Simulation summary

Formula & Symmetry & Case & Theory & Result \\
\hline
InZn$_{3}$ & Pmm2, orthorhombic & lattice parameters set to CdZn$_{3}$ values & revTPSS & density of states within about 0.2 eV of the Fermi level 0.357 states/eV per atom; mean Fermi velocity 11.55 10⁵ m/s \\
Al2Cu & I4/mcm & at 9 GPa & revTPSS & density of states within about 0.2 eV of the Fermi level 0.324 states/eV per atom \\
hcp Mo & - & - & PBEsol & density of states within about 0.2 eV of the Fermi level 1.316 states/eV per atom; mean Fermi velocity 5.152 10⁵ m/s; energy relative to the fcc structure 12.95 meV/atom \\
Mg$_{6}$LuSc & P-6m2, hexagonal & shear strain of +5.4% between the [11-20] and [0001] directions & rVV10 & density of states within about 0.2 eV of the Fermi level 0.859 states/eV per atom; energy relative to the unstrained cell 3.764 meV/atom; shear stress 0.976 GPa \\
AgPO$_{2}$ & P4mm, tetragonal & - & LDA & density of states within about 0.2 eV of the Fermi level 0.123 states/eV per atom \\
TaMoPt$_{2}$ & Pmm2, orthorhombic & lattice parameters set to WMoPt$_{2}$ values & LDA & density of states within about 0.2 eV of the Fermi level 0.432 states/eV per atom; mean Fermi velocity 5.514 10⁵ m/s \\
IrNiSi$_{2}$ & Pmm2, orthorhombic & biaxial ε$_{∥}$ = -1%, (001) plane & PBE & density of states within about 0.2 eV of the Fermi level 0.281 states/eV per atom; mean Fermi velocity 5.454 10⁵ m/s \\
NaCl-type HfC & - & biaxial ε$_{∥}$ = +0.5%, (110) plane & WC & density of states within about 0.2 eV of the Fermi level 0.145 states/eV per atom \\
IrCo$_{2}$Ni & P3m1, trigonal & - & r2SCAN & density of states within about 0.2 eV of the Fermi level 0.858 states/eV per atom; mean Fermi velocity 3.285 10⁵ m/s; spin polarisation near the Fermi level -47.62 %; largest spin moment on one atom 1.936 μB \\
face-centered cubic Ru & - & - & LDA & density of states within about 0.2 eV of the Fermi level 1.045 states/eV per atom; mean Fermi velocity 6.983 10⁵ m/s \\
delta-WN & P-6m2, hexagonal & - & r2SCAN & density of states within about 0.2 eV of the Fermi level 0.493 states/eV per atom; mean Fermi velocity 7.291 10⁵ m/s \\
VWSi$_{4}$ & C2/m, monoclinic & uniaxial [010] strain of +3% & PBEsol & density of states within about 0.2 eV of the Fermi level 0.324 states/eV per atom; energy relative to the unstrained cell 8.676 meV/atom; uniaxial stress, positive in tension 7.253 GPa \\